Calculated properties

At the RPBE//rev-vdW-DF2 level, the reaction Ru(hfac)2(CO)2(g) + 8 chd(g) → Ru(s) + 9 C6H6(g) + 6 CO(g) + 12 HF(g) (chd: 1,3-cyclohexadiene, hfac: hexafluoroacetylacetonate) (remark: this method missed its lab check, putting depositions too far uphill) shows an E_elec(products) − E_elec(reactants) of -5.52 eV, a ΔG_rxn (200 °C, each gas at 1 bar) of -19.20 eV, a ΔG_rxn (300 °C, each gas at 1 bar) of -21.82 eV and a ΔG_rxn (400 °C, each gas at 1 bar) of -24.43 eV. According to RPBE//rev-vdW-DF2, the reaction Co(acac)2(g) + (CH3)3CNH2(g) → Co(s) + 2 OCHCHCO(g) + CHCNH2(g) + 3 C2H6(g) (acac: acetylacetonate) (remark: this method missed its lab check, putting depositions too far uphill) has an E_elec(products) − E_elec(reactants) of 3.81 eV, a ΔG_rxn (200 °C, each gas at 1 bar) of 0.11 eV, a ΔG_rxn (300 °C, each gas at 1 bar) of -0.58 eV and a ΔG_rxn (400 °C, each gas at 1 bar) of -1.26 eV. According to optB88-vdW//rev-vdW-DF2, the reaction Ni(tmeda)Cl2(g) + 1/2 N2H4(g) → Ni(s) + tmeda(g) + 1/2 N2(g) + 2 HCl(g) (tmeda: tetramethylethylenediamine) (remark: this method missed its lab check, putting depositions too far uphill) has an E_elec(products) − E_elec(reactants) of 0.67 eV, a ΔG_rxn (200 °C, each gas at 1 bar) of -1.16 eV, a ΔG_rxn (300 °C, each gas at 1 bar) of -1.47 eV and a ΔG_rxn (400 °C, each gas at 1 bar) of -1.78 eV. According to RPBE//rev-vdW-DF2, ScI3(g) + 5/2 SiH3Cl(g) → ScSi(s) + 3/2 SiI2(g) + 5/2 H2(g) + 5/2 HCl(g) (remark: this method missed its lab check, putting depositions too far uphill) has an E_elec(products) − E_elec(reactants) of 4.17 eV, a ΔG_rxn (200 °C, each gas at 1 bar) of 2.40 eV, a ΔG_rxn (300 °C, each gas at 1 bar) of 2.06 eV and a ΔG_rxn (400 °C, each gas at 1 bar) of 1.72 eV. According to rev-vdW-DF2, the reaction of W(CO)6 gas with 6 N2O gas to form solid tungsten, 6 CO2(g) and 6 N2(g) (remark: this method missed its lab check, putting depositions too far uphill) has an E_elec(products) − E_elec(reactants) of -15.86 eV, a ΔG_rxn (200 °C, each gas at 1 bar) of -19.11 eV, a ΔG_rxn (300 °C, each gas at 1 bar) of -19.75 eV and a ΔG_rxn (400 °C, each gas at 1 bar) of -20.38 eV. At the rev-vdW-DF2 level, the reaction Ir(CH2CHCHCH2)Cp(g) + 2/11 (CH3)3CNH2(g) → Ir(s) + CpH(g) + 25/22 CH2CHCHCH2(g) + 2/11 HCN(g) (remark: this method missed its lab check, putting depositions too far uphill) shows an E_elec(products) − E_elec(reactants) of 0.13 eV, a ΔG_rxn (200 °C, each gas at 1 bar) of -0.97 eV, a ΔG_rxn (300 °C, each gas at 1 bar) of -1.18 eV and a ΔG_rxn (400 °C, each gas at 1 bar) of -1.39 eV. According to rev-vdW-DF2, the reaction Cu(hfac)(vtms)(g) + 1/2 N2H4(g) → Cu(s) + Hhfac(g) + vtms(g) + 1/2 NHNH(g) (Hhfac: hexafluoroacetylacetone (enol), hfac: hexafluoroacetylacetonate, vtms: vinyltrimethylsilane, SiC5H12) (remark: this method missed its lab check, putting depositions too far uphill) has an E_elec(products) − E_elec(reactants) of 0.64 eV, a ΔG_rxn (200 °C, each gas at 1 bar) of -0.32 eV, a ΔG_rxn (300 °C, each gas at 1 bar) of -0.50 eV and a ΔG_rxn (400 °C, each gas at 1 bar) of -0.67 eV. At the rev-vdW-DF2 level, the reaction TiCpCl3(g) + 7/2 SiH3CH3(g) → TiSi2(s) + 17/6 CH3CCH(g) + 3/2 SiCl2(g) + 22/3 H2(g) (remark: this method missed its lab check, putting depositions too far uphill) shows an E_elec(products) − E_elec(reactants) of 9.32 eV, a ΔG_rxn (200 °C, each gas at 1 bar) of 4.14 eV, a ΔG_rxn (300 °C, each gas at 1 bar) of 3.23 eV and a ΔG_rxn (400 °C, each gas at 1 bar) of 2.30 eV. At the RPBE//rev-vdW-DF2 level, the reaction Mo(C6H6)2(g) + 2 SiH2I2(g) → MoSi2(s) + 6 C2H2(g) + 2 H2(g) + 4 I(g) (remark: this method missed its lab check, putting depositions too far uphill) shows an E_elec(products) − E_elec(reactants) of 16.58 eV, a ΔG_rxn (200 °C, each gas at 1 bar) of 9.98 eV, a ΔG_rxn (300 °C, each gas at 1 bar) of 8.72 eV and a ΔG_rxn (400 °C, each gas at 1 bar) of 7.45 eV. At the optB88-vdW//rev-vdW-DF2 level, the reaction Mo((CH3)3CN)2(N(CH3)2)2(g) + 12 HCOOH(g) → Mo(s) + 2 CH3C(CH2)CH3(g) + 8 CO2(g) + 8 CO(g) + 13 H2(g) + 4 NH3(g) (remark: this method missed its lab check, putting depositions too far uphill) shows an E_elec(products) − E_elec(reactants) of 9.57 eV, a ΔG_rxn (200 °C, each gas at 1 bar) of -7.43 eV, a ΔG_rxn (300 °C, each gas at 1 bar) of -10.31 eV and a ΔG_rxn (400 °C, each gas at 1 bar) of -13.22 eV.